Al$_{\mathrm{Zn}}$ in monoclinic ZnCu$_2$SiSSe$_3$ (space group Cm) (1 of 4 replaced) was studied in DFT-PBEsol (remark: doubtful), where its substitutional energy equals 0.66 eV.